Calculated properties

Compound  Space group  Functional  Result
La2FeZnC  P4/mmm  DFT-r2SCAN  states at the Fermi level per eV per atom of its element (La 5d) 0.87; states at the Fermi level per eV per atom of its element (La 4f) 0.098; states at the Fermi level per eV per atom of its element (Fe 3d) 0.64; states at the Fermi level per eV per atom of its element (Zn 3d) 0.011; states at the Fermi level per eV per atom of its element (C 2p) 0.14
CuRu2O6  P42/mnm, No. 136  r2SCAN+U  states at the Fermi level per eV per atom of its element (Cu 3d) 0.17; states at the Fermi level per eV per atom of its element (Ru 4d) 0.62; states at the Fermi level per eV per atom of its element (O 2p) 0.24
Y3Ag4Sn2Si2  Immm  DFT-r2SCAN  states at the Fermi level per eV per atom of its element (Y 4d) 0.46; states at the Fermi level per eV per atom of its element (Ag 4d) 0.045; states at the Fermi level per eV per atom of its element (Sn 5s) 0.018; states at the Fermi level per eV per atom of its element (Sn 5p) 0.26; states at the Fermi level per eV per atom of its element (Si 3p) 0.097
La4IrNSe2  P2/m  r2SCAN+rVV10  states at the Fermi level per eV per atom of its element (La 5d) 0.78; states at the Fermi level per eV per atom of its element (La 4f) 0.072; states at the Fermi level per eV per atom of its element (Ir 5d) 0.14; states at the Fermi level per eV per atom of its element (N 2p) 0.066; states at the Fermi level per eV per atom of its element (Se 4p) 0.069